Simulation summary

- amorphous InGaZnO4 cooled from the melt at 3 K/ps, O atom (bonded to 2 In and 2 Ga at 1.88 to 2.41 Å), defect-free quenched configuration #7: LAK on r2SCAN geometries (remark: such values missed their lab check; a learned potential made the glass) C_Q(¹⁷O) -3.84 MHz